{"compound": "MnIn2", "space_group": "P4/mmm, No. 123", "method": "optPBE-vdW", "remark": "without LO-TO splitting", "highest phonon wavenumber at q = 0 (without LO–TO splitting) [cm^-1]": 226}
{"compound": "Cs3PO2S2", "space_group": "Imm2", "method": "PET-MAD-S 1.6 (machine-learned potential)", "remark": "without LO-TO splitting", "highest phonon wavenumber at q = 0 (without LO–TO splitting) [cm^-1]": 1073}
{"compound": "NbMoSe4", "space_group": "Cmm2", "method": "GFN1-xTB (tight binding)", "remark": "doubtful: it relaxed to a cell whose proportions differ from the given one's by over 8%; without LO-TO splitting", "highest phonon wavenumber at q = 0 (without LO–TO splitting) [cm^-1]": 278}
{"compound": "Y3Ni2Zn3", "space_group": "P-62m, No. 189", "method": "MACE-MPA-0 (machine-learned potential)", "remark": "without LO-TO splitting", "highest phonon wavenumber at q = 0 (without LO–TO splitting) [cm^-1]": 164}
{"compound": "PdPbCl6", "space_group": "R-3m, No. 166", "method": "LDA", "remark": "doubtful: it relaxed to a cell whose proportions differ from the given one's by over 8%; without LO-TO splitting", "highest phonon wavenumber at q = 0 (without LO–TO splitting) [cm^-1]": 343}
{"compound": "MgPb3Sn2Se6", "space_group": "P3m1", "method": "PBEsol", "remark": "without LO-TO splitting", "highest phonon wavenumber at q = 0 (without LO–TO splitting) [cm^-1]": 229}
{"compound": "Np", "space_group": "P4/nmm, No. 129", "system": "+3% biaxial strain in the (001) plane", "method": "PBEsol", "remark": "without LO-TO splitting", "highest phonon wavenumber at q = 0 (without LO–TO splitting) [cm^-1]": 128}
{"compound": "Ni6Ga2Zn", "space_group": "C2/m, No. 12", "method": "PBEsol", "remark": "without LO-TO splitting", "highest phonon wavenumber at q = 0 (without LO–TO splitting) [cm^-1]": 263}
{"compound": "TaRhPtZn", "space_group": "I-4m2, No. 119", "method": "PET-OMat-S (machine-learned potential)", "remark": "without LO-TO splitting", "highest phonon wavenumber at q = 0 (without LO–TO splitting) [cm^-1]": 189}
{"compound": "Sr2Ba2SiGe", "space_group": "Imma, No. 74", "method": "MACE-MPA-0 (machine-learned potential)", "remark": "without LO-TO splitting", "highest phonon wavenumber at q = 0 (without LO–TO splitting) [cm^-1]": 229}
{"compound": "SbAl7P2As6", "space_group": "Pm", "method": "PET-OMAD-S (machine-learned potential)", "remark": "without LO-TO splitting", "highest phonon wavenumber at q = 0 (without LO–TO splitting) [cm^-1]": 439}
{"compound": "ZnHg3S4", "space_group": "R3m", "method": "PET-OMAD-S (machine-learned potential)", "remark": "without LO-TO splitting", "highest phonon wavenumber at q = 0 (without LO–TO splitting) [cm^-1]": 316}
{"compound": "Cs2U2O7", "space_group": "C2/m", "system": "+2.25% biaxial strain in the (001) plane", "method": "r2SCAN", "remark": "without LO-TO splitting", "highest phonon wavenumber at q = 0 (without LO–TO splitting) [cm^-1]": 790}
{"compound": "Sr2CoAsO6", "space_group": "I4/m", "method": "PBEsol", "remark": "not the ground state; without LO-TO splitting", "highest phonon wavenumber at q = 0 (without LO–TO splitting) [cm^-1]": 695}
{"compound": "Cd3Zn5S6Se2", "space_group": "P3m1, No. 156", "method": "PET-MAD-S 1.6 (machine-learned potential)", "remark": "without LO-TO splitting", "highest phonon wavenumber at q = 0 (without LO–TO splitting) [cm^-1]": 339}
{"compound": "TaRhAl5", "space_group": "P4/mmm, No. 123", "method": "PET-OMAD-S (machine-learned potential)", "remark": "without LO-TO splitting", "highest phonon wavenumber at q = 0 (without LO–TO splitting) [cm^-1]": 362}